Simulation summary

Calculations on a 2D sheet of AgBrCl (space group Cm) (3L) with DFT-LDA (remark: doubtful) yield a work function of 6.5 eV.
Calculations on a thin (001)-oriented layer of BaGeNi (about 8 Å thick, orientation given in the ordered crystal's axes, with tin in place of the outermost germanium) with r²SCAN yield a work function of 4.3 eV.
With HSE, we obtain for the (110) surface of NbPt2 (space group Immm) (9.1 Å film) a work function of 4.9 eV.
With r2SCAN+D4, we obtain for a (110)-oriented Al2Mg2Zn3 surface (space group C2/m) (11.1 Å slab) a work function of 3.6 eV.
Calculations on a (101) film of Sr2YCu3O6 (about 11 Å thick (on the ordered crystal's own axes), with Ag for the outermost Cu) with HSE (remark: doubtful) yield a work function of 3.9 eV.
With GGA-PBEsol, we obtain for a (101)-oriented HfMn2Ti3 surface (space group P4/mmm) (5.7 Å slab) (remark: doubtful) a work function of 3.9 eV.
With GGA-PBEsol, we obtain for a (001) film of ZrIn2 (about 14 Å thick, with Sn for the outermost In) a work function of 3.9 eV.
Calculations on a (110) film of TaCuZn2 (about 8 Å thick, with Co for the outermost Cu) with r²SCAN yield a work function of 4.3 eV.
Calculations on a (100)-oriented FeHf4 surface (space group I4/m) (11.5 Å slab) with r2SCAN+rVV10 yield a work function of 3.7 eV.
With GGA-PBEsol, we obtain for a (100)-oriented Au4In surface (space group I4/m) (13.2 Å slab) a work function of 4.8 eV.
Calculations on a (101)-oriented Ga6Sr surface (space group P4/nbm) (9.5 Å slab) with HSE (remark: doubtful: the cells may differ in a second way, such as a distortion that only some of them made, so their differences needn't come from the stated change) yield a work function of 3.8 eV.
With r2SCAN+rVV10, we obtain for a (100)-oriented AlBaInPd2 surface (space group P4/nmm) (4.6 Å slab) a work function of 2.3 eV.
With GGA-PBEsol, we obtain for a (0001)-oriented AgPt8 surface (space group P-31m) (6.8 Å slab) a work function of 5.8 eV.
With r2SCAN+D4, we obtain for the (10-11) surface of SrLa2 (space group P-3m1) (12.4 Å film) a work function of 2.7 eV.
With r²SCAN, we obtain for a (110)-oriented CoNi4Pt5 surface (space group P4/mmm) (5.7 Å slab) a work function of 5.1 eV.
Calculations on a (100)-oriented FeLaMnSi2 surface (space group I-4m2) (4.0 Å slab) with HSEsol yield a work function of 3.4 eV.
Calculations on I incorporated on the Te sublattice (6-fold site) in a sheet of Bi3Te4 (6.25% I substitution) with HSE yield a work function of 4.3 eV.
With r²SCAN, we obtain for a thin (110)-oriented layer of CaSr3Zn2 (roughly 8 Å in thickness, outermost Ca sites occupied by Ba) a work function of 2.6 eV.
Calculations on a neutral vacancy on the Ga sublattice in a sheet of GaInTe2 (periodic cell with 36 atoms) with r2SCAN+D3(BJ) (remark: doubtful) yield a work function of 5.5 eV.
Calculations on a (010)-oriented Hf6In5Sb surface (space group Cmmm) (6.6 Å slab) with HSE yield a work function of 4.0 eV.
With optPBE-vdW, we obtain for a (110)-oriented IrTiZn2 surface (space group F-43m) (10.8 Å slab) (remark: doubtful: the cell's symmetry or starting geometry may have kept it from a lower structure) a work function of 4.6 eV.
Calculations on a (101)-oriented Ga4InIr5 surface (space group P4/mmm) (11.8 Å slab) with r²SCAN yield a work function of 4.3 eV.
With r2SCAN+D3(BJ), we obtain for a sheet of Hf2VSe3Te3 (space group Cm) (2 layers) (remark: doubtful) a work function of 5.5 eV.
Calculations on a (11-20)-oriented Cu2LaNi surface (space group R3m) (8.2 Å slab) with HSE yield a work function of 3.3 eV.